Calculated properties

| compound | system | theory | remark | result |
|---|---|---|---|---|
| AlClF2* on Al-terminated Al3Ta(110) | - | rev-vdW-DF2 | - | vibrational zero-point energy change accompanying adsorption 0.01 eV; net Bader charge of the adsorbate -0.95 e; work function change upon adsorption at one adsorbate per 1.4 nm² 0.52 eV; maximum harmonic vibrational wavenumber of the adsorbate 503 cm^-1 |
| Co(acac)2 adsorbed on Si-terminated CoSi2(111) | acac: acetylacetonate | rev-vdW-DF2 | - | vibrational zero-point energy change accompanying adsorption -0.03 eV; net Bader charge of the adsorbate -1.51 e; work function change upon adsorption at one adsorbate per 1.49 nm² -1.28 eV; maximum harmonic vibrational wavenumber of the adsorbate 3049 cm^-1 |
| CH2CO* on Mo(321) | - | rev-vdW-DF2 | - | vibrational zero-point energy change accompanying adsorption 0.02 eV; net Bader charge of the adsorbate -1.36 e; work function change upon adsorption at one adsorbate per 1.11 nm² 0.12 eV; maximum harmonic vibrational wavenumber of the adsorbate 2666 cm^-1 |
| AlH2(acac) adsorbed on Cu(111) | acac: acetylacetonate | rev-vdW-DF2 | some starts fell apart, so it may be short-lived | vibrational zero-point energy change accompanying adsorption -0.03 eV; net Bader charge of the adsorbate 0.29 e; work function change upon adsorption at one adsorbate per 0.9 nm² -1.46 eV; maximum harmonic vibrational wavenumber of the adsorbate 3117 cm^-1 |
| Rh(CH2CHCH2)(CO)2* on Rh(211) | - | rev-vdW-DF2 | - | vibrational zero-point energy change accompanying adsorption -0.06 eV; net Bader charge of the adsorbate -0.36 e; work function change upon adsorption at one adsorbate per 1.07 nm² -0.06 eV; maximum harmonic vibrational wavenumber of the adsorbate 3072 cm^-1 |
| HI adsorbed on the Al/Rh termination of RhAl(110) | - | rev-vdW-DF2 | some starts fell apart, so it may be short-lived | vibrational zero-point energy change accompanying adsorption 0.03 eV; net Bader charge of the adsorbate 0.12 e; work function change upon adsorption at one adsorbate per 1.01 nm² -0.58 eV; maximum harmonic vibrational wavenumber of the adsorbate 2013 cm^-1 |
| AlCl2I adsorbed on Al-terminated Al3Ti(110) | - | rev-vdW-DF2 | - | vibrational zero-point energy change accompanying adsorption 0.01 eV; net Bader charge of the adsorbate -1.23 e; work function change upon adsorption at one adsorbate per 1.4 nm² 0.53 eV; maximum harmonic vibrational wavenumber of the adsorbate 309 cm^-1 |
| adsorbed CH3Cl on the silicon-terminated (210) surface of TiSi (indexed with b < c < a) | - | rev-vdW-DF2 | - | vibrational zero-point energy change accompanying adsorption 0.03 eV; net Bader charge of the adsorbate -0.05 e; work function change upon adsorption at one adsorbate per 0.97 nm² -0.67 eV; maximum harmonic vibrational wavenumber of the adsorbate 3085 cm^-1 |
| SiI3CH3 adsorbed on Si-terminated tetragonal MoSi2(112) | - | rev-vdW-DF2 | - | vibrational zero-point energy change accompanying adsorption 0.01 eV; net Bader charge of the adsorbate 0.03 e; work function change upon adsorption at one adsorbate per 1.24 nm² -0.75 eV; maximum harmonic vibrational wavenumber of the adsorbate 3040 cm^-1 |
| adsorbed I atom on Ru(0001) | - | rev-vdW-DF2 | - | vibrational zero-point energy change accompanying adsorption 0.02 eV; net Bader charge of the adsorbate -0.13 e; work function change upon adsorption at one adsorbate per 1.02 nm² -0.36 eV; maximum harmonic vibrational wavenumber of the adsorbate 133 cm^-1 |
| CH4 adsorbed on Ir(111) | - | rev-vdW-DF2 | - | vibrational zero-point energy change accompanying adsorption 0.02 eV; net Bader charge of the adsorbate -0.01 e; work function change upon adsorption at one adsorbate per 1.03 nm² -0.09 eV; maximum harmonic vibrational wavenumber of the adsorbate 3053 cm^-1 |
| C2H4 adsorbed on Si/Ti-terminated C54-TiSi2(131) (axes a < b < c) | - | rev-vdW-DF2 | - | vibrational zero-point energy change accompanying adsorption 0.05 eV; net Bader charge of the adsorbate -1.27 e; work function change upon adsorption at one adsorbate per 1.11 nm² -0.30 eV; maximum harmonic vibrational wavenumber of the adsorbate 2971 cm^-1 |
| SiH3F* on Si-terminated Mo3Si(110) | - | rev-vdW-DF2 | - | vibrational zero-point energy change accompanying adsorption 0.02 eV; net Bader charge of the adsorbate -0.42 e; work function change upon adsorption at one adsorbate per 1.35 nm² 0.22 eV; maximum harmonic vibrational wavenumber of the adsorbate 2139 cm^-1 |
| SiH2F2* on Si-terminated NbSi2(10-12) | - | rev-vdW-DF2 | some starts fell apart, so it may be short-lived | vibrational zero-point energy change accompanying adsorption -0.02 eV; net Bader charge of the adsorbate -0.63 e; work function change upon adsorption at one adsorbate per 1.53 nm² 0.23 eV; maximum harmonic vibrational wavenumber of the adsorbate 1478 cm^-1 |
| Cl adsorbed on the Al-terminated γ-TiAl(110) surface | - | rev-vdW-DF2 | - | vibrational zero-point energy change accompanying adsorption 0.02 eV; net Bader charge of the adsorbate -0.88 e; work function change upon adsorption at one adsorbate per 1.37 nm² 0.15 eV; maximum harmonic vibrational wavenumber of the adsorbate 215 cm^-1 |
| CH3F adsorbed on Si-terminated TaSi2(10-12) | - | rev-vdW-DF2 | - | vibrational zero-point energy change accompanying adsorption 0.02 eV; net Bader charge of the adsorbate -0.04 e; work function change upon adsorption at one adsorbate per 1.53 nm² -0.18 eV; maximum harmonic vibrational wavenumber of the adsorbate 3033 cm^-1 |
| AlHCl2* on Co(0001) | - | rev-vdW-DF2 | a bond is so stretched that an adsorbate may be little more than its pieces; some starts fell apart, so it may be short-lived | vibrational zero-point energy change accompanying adsorption 0 eV; net Bader charge of the adsorbate 0.00 e; work function change upon adsorption at one adsorbate per 0.85 nm² 0.02 eV; maximum harmonic vibrational wavenumber of the adsorbate 1885 cm^-1 |
| AlHCl2 adsorbed on the Al/Co termination of CoAl(110) | - | rev-vdW-DF2 | - | vibrational zero-point energy change accompanying adsorption 0.01 eV; net Bader charge of the adsorbate 0.05 e; work function change upon adsorption at one adsorbate per 0.91 nm² 0.63 eV; maximum harmonic vibrational wavenumber of the adsorbate 1777 cm^-1 |
| CH2CHNH2 adsorbed on the Al/Ni termination of NiAl(110) | - | rev-vdW-DF2 | - | vibrational zero-point energy change accompanying adsorption 0.06 eV; net Bader charge of the adsorbate -0.39 e; work function change upon adsorption at one adsorbate per 0.94 nm² -1.16 eV; maximum harmonic vibrational wavenumber of the adsorbate 3395 cm^-1 |
| CH3CCC(CH3)O adsorbed on Al-terminated RuAl(100) | - | rev-vdW-DF2 | - | vibrational zero-point energy change accompanying adsorption 0.03 eV; net Bader charge of the adsorbate -1.65 e; work function change upon adsorption at one adsorbate per 1.07 nm² 0.28 eV; maximum harmonic vibrational wavenumber of the adsorbate 3026 cm^-1 |
| MeCpH adsorbed on Al/Sc-terminated Al3Sc(111) | MeCpH: 1-methylcyclopentadiene | rev-vdW-DF2 | - | vibrational zero-point energy change accompanying adsorption 0 eV; net Bader charge of the adsorbate -1.28 e; work function change upon adsorption at one adsorbate per 1.16 nm² -0.63 eV; maximum harmonic vibrational wavenumber of the adsorbate 3074 cm^-1 |
| ZnF2 adsorbed on W(110) | - | rev-vdW-DF2 | an adsorbate has partly split; some starts fell apart, so it may be short-lived | vibrational zero-point energy change accompanying adsorption -0.01 eV; net Bader charge of the adsorbate -1.02 e; work function change upon adsorption at one adsorbate per 1.14 nm² -0.14 eV; maximum harmonic vibrational wavenumber of the adsorbate 427 cm^-1 |
| cyclo[CH2CH2CH2CH2CH2] on Ru/Si-terminated CsCl-type RuSi(110) | - | rev-vdW-DF2 | - | vibrational zero-point energy change accompanying adsorption -0.04 eV; net Bader charge of the adsorbate 0.00 e; work function change upon adsorption at one adsorbate per 0.97 nm² -0.64 eV; maximum harmonic vibrational wavenumber of the adsorbate 2997 cm^-1 |
| C6H6 adsorbed on the N/Ti termination of TiN(100) | - | rev-vdW-DF2 | - | vibrational zero-point energy change accompanying adsorption 0.01 eV; net Bader charge of the adsorbate -0.05 e; work function change upon adsorption at one adsorbate per 1.07 nm² -0.24 eV; maximum harmonic vibrational wavenumber of the adsorbate 3092 cm^-1 |